| crystal | space group | case | theory | result |
|---|---|---|---|---|
| GaHgSbTe | R3m | - | r2SCAN+rVV10 | enthalpy of formation -0.18 eV atom⁻¹ |
| PaKO3 | Pm-3m | - | DFT (r2SCAN) | G 68 GPa; elastic modulus (E) 176 GPa |
| AlSr3O4F | I4/mcm | - | DFT (r2SCAN) | enthalpy of formation -3.35 eV atom⁻¹ |
| CdBeS2 | Pna21 | - | hybrid DFT (HSE06) | calculated energy gap 3.61 eV |
| CuNiV4O12 | P-1 | - | r2SCAN+U, with HSE06's ε∞ | static k value 13.2 |
| In3Te2Se2 | R-3m | - | Meep, on r2SCAN+rVV10 | contrast for dense lines and spaces on the mask 92.7 %; mask's best-focus shift between two pitches 10.4 nm |
| CuSc3Ge3 | C2/m | - | DFT (r2SCAN) | G 65 GPa; elastic modulus (E) 160 GPa |
| MgAs2 | C2/m | - | r2SCAN+rVV10 | ρ 4.70 g/cm3; decomposition energy ΔEd (compound minus competing phases) 348 meV per atom; atomisation energy per atom 2.76 eV atom⁻¹; DOS at EF 0.31 per eV per atom |
| HoB6 | Pm-3m | (110) surface | DFT (r2SCAN) | surface energy 1.62 J m⁻² |
| Rb2SiS3 | C2/m | - | derived from AMSET without the carriers' screening of phonons (r2SCAN's bands fitted to HSE06's, with spin-orbit coupling), and from the phonons' Boltzmann equation (r2SCAN) | p-type zT_max at 600 K with κ_lat extrapolated from 300 K 0.050 |
| SmSbS | P4/nmm | - | DFT (r2SCAN) | ρ 6.78 g/cm3; decomposition energy ΔEd (compound minus competing phases) -25 meV per atom; DOS at EF 0.07 per eV per atom |
| Al8SiO14 | Pmc21 | - | r2SCAN+rVV10 | ρ 3.02 g/cm3; decomposition energy ΔEd (compound minus competing phases) 127 meV per atom; atomisation energy per atom 6.45 eV atom⁻¹ |
| MgAg3Ga | P21/c | - | DFT (r2SCAN) | G 24 GPa; elastic modulus (E) 66 GPa |
| HgSiN2 | Pna21 | - | Boltzmann equation in r2SCAN | off-diagonal share of the lattice thermal conductivity at 300 K from r2SCAN Boltzmann transport 6.10 %; highest-to-lowest directional ratio of lattice thermal conductivity κl at 300 K obtained by solving the BTE with r2SCAN force constants 1.20; lattice thermal conductivity along the least conductive direction at 300 K (BTE, r2SCAN) 4.65 W/(m·K); ⟨Γ/ω⟩ (phonon BTE, r2SCAN, 300 K) 1.29 %; direction-averaged lattice contribution to the thermal conductivity at 300 K from Boltzmann transport theory at the r2SCAN level 5.16 W/(m·K) |
| Al8SbAs7 | F-43m | - | strained cells' stresses (r2SCAN) | longitudinal modulus used as AMSET input 129 GPa |
| In4Sb3P | P-43m | - | r2SCAN+rVV10 | lattice thermal conductivity κa at 300 K from r2SCAN BTE calculations 10.31 W/(m·K); lattice thermal conductivity along the b axis at 300 K (BTE, r2SCAN) 10.31 W/(m·K); κph ∥ c (300 K, BTE, r2SCAN) 10.31 W/(m·K); MFP below which phonons contribute 50% of κ_lat at 300 K (r²SCAN, BTE) 241.8 nm; Tr(κL)/3 of the isotopically pure material at 300 K (BTE, r2SCAN functional) 10.34 W/(m·K); fractional four-phonon contribution to the inverse lifetime of heat-carrying phonons at 300 K from Boltzmann transport theory at the r2SCAN level 20.2 % |
| (201) Ta3B2 surface | P4/mbm | - | DFT (r2SCAN) | work function 4.45 eV |
| (110) NiTiSb surface | F-43m | no spin | DFT-PBEsol | surface energy 1.25 J m⁻² |
| NbTiB2 | Amm2 | - | linear response in r2SCAN | electron-phonon coupling constant λ (r2SCAN) 0.32 |
| V2FeAg3O8 | C2/c | - | hybrid DFT (HSE06) | calculated minimum direct band gap 3.05 eV; ρ 5.52 g/cm3; decomposition energy ΔEd (compound minus competing phases) 3 meV per atom |
| (20-21) hexagonal SnPt surface | - | - | DFT (r2SCAN) | work function 4.57 eV |
| Zn2MgP2 | P-3m1 | - | DFT (r2SCAN) | ρ 4.17 g/cm3; decomposition energy ΔEd (compound minus competing phases) -28 meV per atom; atomisation energy per atom 2.77 eV atom⁻¹ |
| Dy2Hg3Sn3 | Pmmm | - | DFT-PBEsol | electrical resistivity at 300 K 22.1 μΩ cm |
| Pd6Ba2As5 | I4/mmm | - | DFT (r2SCAN) | total magnetic moment per atom 0.00 μB/atom |